DFT results

3R β-CuCNS [R3m] / HSE06+BSE / E_B of the lowest-lying direct exciton: 0.322 eV / lowest bright exciton energy: 3.507 eV / n at 589 nm including e–h interaction: 2.410
alpha-calcium fluoride / HSE06+BSE / E_B of the lowest-lying direct exciton: 1.395 eV / n at 589 nm including e–h interaction: 1.504 [experiment: exciton binding energy 1 eV (single crystal, from exciton peak to conduction band bottom, spectra accuracy about 0.6 eV, X-ray emission/quantum yield spectra), refractive index 1.42 (fluorite, polycrystal, at 2000 nm)]